interstitial O near the interface of amorphous SiO2 on amorphous InGaZnO4, 1.1 Å into the amorphous InGaZnO4 from interface 2, bonded to 3 In at charge +2, bonded to 1 Ga + 2 Zn at charge -2
functional: HSE06
remark: one site in one model; a metastable level; the glass itself may hold the carrier; not converged with the cell's size; this method missed its lab check; includes rebonding
vertical level above valence band of amorphous InGaZnO4 (charge -1 to -2): 3.57 eV
relaxation energy after the vertical transition (charge -1 to -2): 1.82 eV
vertical level above valence band of amorphous InGaZnO4 (charge -2 to -1): 0.26 eV
relaxation energy after the vertical transition (charge -2 to -1): 1.49 eV
mass-weighted displacement ΔQ between the charge states (-1/-2): 21.4 amu^½ Å

H_i point defect near the interface of a-Al₂O₃ on a-InGaZnO₄, site in a-InGaZnO₄ at 2.1 Å from interface no. 1, bound to 1 O in the +1 state and to 1 Zn in the -1 state
functional: HSE06
remark: one site in one model; a metastable level; this method missed its lab check; includes rebonding
vertical level above valence band of amorphous InGaZnO4 (charge -1 to 0): 0.27 eV
relaxation energy after the vertical transition (charge -1 to 0): 1.46 eV
mass-weighted displacement ΔQ between the charge states (0/-1): 17.7 amu^½ Å

O_i point defect near the interface of a-HfO₂ on a-InGaZnO₄, 0.5 Å into the amorphous HfO2 from interface 1, bonded to 1 O + 1 Zn at charge +2, bonded to 1 Hf + 1 In + 1 Zn at charge -2
functional: HSE06
remark: one site in one model; its depth differs with its charge; this method missed its lab check; includes rebonding
vertical level above valence band of amorphous InGaZnO4 (charge +1 to 0): 3.54 eV
relaxation energy after the vertical transition (charge +1 to 0): 2.52 eV
mass-weighted displacement ΔQ between the charge states (+1/0): 22.4 amu^½ Å